Q: What does a mean-field microkinetic model on rev-vdW-DF2 (worse than guessing on published processes) give for RhAl growth by thermal ALD ([RhCl(CO)2]2 → AlCl3 → H2) on RhAl(110) with mixed Al/Rh termination (doses: 10 Pa for 2 s then 100 Pa for 10 s then 100 Pa for 10 s, with 5 s purges) (remark: this model missed its lab check; growth from the precursor alone may be false; the model has no sink for the precursor's carbon, so any that stays limits growth; self-limited growth, off the film's composition)?
A: The net growth per cycle (GPC) of Al at 200 °C is 0.80 atoms/nm² and the net growth per cycle (GPC) of Rh at 200 °C is 2.3 atoms/nm².

Task: estimate the a mean-field microkinetic model on RPBE//rev-vdW-DF2 (worse than guessing on published processes) result for thermal ALD of TiAl on Al-terminated γ-TiAl(110) from Ti(N(CH3)2)3Cp, then Al(N(CH3)2)3, then H2 (doses: 10 Pa for 2 s then 100 Pa for 10 s then 100 Pa for 10 s, with 5 s purges) (remark: this model missed its lab check; the model has no sink for the precursor's carbon, so any that stays limits growth; saturation is unsure, as dense layers rebuild the surface; no growth of TiAl, with solid TiC favoured; that may be false, as this functional puts deposition too far uphill).
Answer: net growth per cycle (GPC) of Al at 100 °C 0.00 atoms/nm², net growth per cycle (GPC) of Ti at 100 °C 0.00 atoms/nm², net growth per cycle (GPC) of Al at 200 °C 0.00 atoms/nm², net growth per cycle (GPC) of Ti at 200 °C 0.00 atoms/nm², net growth per cycle (GPC) of Al at 300 °C 0.00 atoms/nm² and net growth per cycle (GPC) of Ti at 300 °C 0.00 atoms/nm²

Q: What does a mean-field microkinetic model on optB88-vdW//rev-vdW-DF2 (worse than guessing on published processes) give for thermal ALD of Al3Sc on Al/Sc-terminated Al3Sc(111) from Sc(N(CH3)2)3, then Al(N(CH3)2)3, then H2 (doses: 10 Pa for 2 s then 100 Pa for 10 s then 100 Pa for 10 s, with 5 s purges) (remark: this model missed its lab check; growth from the precursor alone may be false; the model has no sink for the precursor's carbon, so any that stays limits growth; saturation is unsure, as dense layers rebuild the surface; no growth of Al3Sc, with solid ScN favoured; that may be false, as this functional puts deposition too far uphill)?
A: The net growth per cycle (GPC) of Al at 100 °C is 0.00 atoms/nm² and the net growth per cycle (GPC) of Sc at 100 °C is 0.00 atoms/nm².

Task: estimate the a mean-field microkinetic model on r2SCAN+rVV10//rev-vdW-DF2 (worse than guessing on published processes) result for thermal ALD of RuAl on Al-terminated RuAl(100) from Ru(chd)(CO)3, then AlH(CH3)2 (doses: 10 Pa for 2 s then 100 Pa for 10 s, with 5 s purges, chd: 1,3-cyclohexadiene) (remark: this model missed its lab check; growth from the precursor alone may be false; the model has no sink for the precursor's carbon, so any that stays limits growth; some by-products' volatility is assumed; no growth of RuAl, with solid C favoured; that may be false, as this functional puts deposition too far uphill).
Answer: net growth per cycle (GPC) of Al at 200 °C 0.00 atoms/nm² and net growth per cycle (GPC) of Ru at 200 °C 0.00 atoms/nm²

Q: What does a mean-field microkinetic model on r2SCAN+rVV10//rev-vdW-DF2 (worse than guessing on published processes) give for thermal ALD of CuAl2 on Al-terminated θ-CuAl2(001) from [Cu(iPr-amd)]2, then AlH3(N(CH3)3) (doses: 10 Pa for 2 s then 100 Pa for 10 s, with 5 s purges, iPr-amd: N,N'-diisopropylacetamidinate) (remark: this model missed its lab check; the precursor already loosens a ligand as it lands; the model has no sink for the precursor's carbon, so any that stays limits growth; saturation is unsure, as dense layers rebuild the surface; no growth of CuAl2, with solid AlN favoured; that may be false, as this functional puts deposition too far uphill; the co-reactant alone keeps depositing its own metal; a gap in growth may be false, as a full layer can jam in the model)?
A: The net growth per cycle (GPC) of Al at 300 °C is 0.00 atoms/nm² and the net growth per cycle (GPC) of Cu at 300 °C is 0.00 atoms/nm².